Computed values

calcium tin germanide (Ca$_2$SnGe) (Amm2, #38) by DFT-r2SCAN -> states at the Fermi level 0.38 per eV per atom
scandium hafnium gallium carbide (Sc$_2$HfGaC) (P4/mmm, #123) by DFT-r2SCAN -> plasma frequency 3.27 eV, rms Fermi velocity 4.45 ×10⁵ m/s, resistivity times mean free path 20.5 ×10⁻¹⁶ Ω m², lowest plasma frequency 3.10 eV, highest plasma frequency 3.59 eV, resistivity times mean free path along best axis 17.1 ×10⁻¹⁶ Ω m²